Simulation summary

According to DFT (r2SCAN), Zn3Al2Te6 [C2, No. 5] has a ΔHf of -0.56 eV/atom.

According to r²SCAN+rVV10, Cd2AsBr [I-42d, No. 122] has a magnetic moment per atom of 0.00 μ_B/atom.

At the DFT (r2SCAN) level, Ba4In2Te2Se5 [Imm2, No. 44] shows a theoretical electronic band gap of 1.56 eV.

According to Boltzmann equation in r²SCAN+U+rVV10, CaMo2O4 [Fd-3m, No. 227] (remark: without scattering by spins) has a smallest principal value of the lattice thermal conductivity tensor at 300 K from the Boltzmann transport equation with r²SCAN+U of 11.57 W/m-K, a κL,max/κL,min at 300 K from the r²SCAN+U phonon BTE of 1.00, an average lattice thermal conductivity at 300 K from the Boltzmann transport equation with r2SCAN+U of 11.57 W/m-K and an average lattice thermal conductivity at 300 K for a grain size of 20 nm (r2SCAN+U+rVV10) of 4.38 W/m-K.

At the DFT (r2SCAN) level, Mg5(PO4)3F [P63/m, No. 176] shows an optical dielectric constant calculated with r2SCAN of 2.63.

According to r²SCAN+rVV10, the (010) facet of NiIn4Sn4 [Cmmm, No. 65] (spin-paired calculation) has an electron work function of 4.06 eV.

According to Boltzmann equation in r²SCAN+rVV10, AgAl2AsSe2 [I-4m2, No. 119] has a ratio of κL in the most conductive direction to that in the least conductive at 300 K (Boltzmann transport, r²SCAN) of 3.42, a smallest principal value of the lattice thermal conductivity tensor at 300 K from the Boltzmann transport equation with r²SCAN of 0.76 W/m-K, a mode-averaged phonon linewidth normalized by frequency at 300 K in r2SCAN with van der Waals corrections of 3.7 % and an average lattice thermal conductivity at 300 K from the Boltzmann transport equation with r2SCAN of 1.99 W/m-K.

According to DFT (r2SCAN), Cd5OSe4 [I-4m2] has a magnetic moment per atom of 0.00 μ_B/atom.

At the DFT (r2SCAN) level, Ta2CrB6 [P6/mmm] shows a mean atomic volume of 8.8 A^3/atom.

According to DFT (r2SCAN), CaFe4Sb12 [Im-3] has a density ρ of 7.36 g/cm³, an energy relative to the most stable decomposition products of 47 meV atom⁻¹, an E_coh of 3.10 eV/atom and a Fermi-level density of states of 0.25 per eV per atom.

According to r²SCAN+U, Ba4Y2Fe2O11 [Pmc21, No. 26] has a compression modulus of 101 GPa.

At the r²SCAN+rVV10 level, YHfNi [Cmcm] shows a ΔHf of -0.22 eV/atom.

At the r²SCAN+rVV10 level, monoclinic BaBiO3 [C2/m, No. 12] shows a density ρ of 7.97 g/cm³, an energy relative to the most stable decomposition products of -23 meV atom⁻¹ and an E_coh of 4.71 eV/atom. In experiments on BaBiO3 (orthorhombic), the density is 7.88 g/cm³.

At the G0W0 with spin-orbit coupling level, NaMgSb [P4/nmm, No. 129] shows a theoretical electronic band gap of 1.85 eV.

At the DFT (r2SCAN) level, Y3Ni4Ga4 [I-43m, No. 217] shows a ΔHf of -0.59 eV/atom.

According to DFT (r2SCAN), La3Pd6Ga2 [Im-3m, No. 229] has a compression modulus of 78 GPa.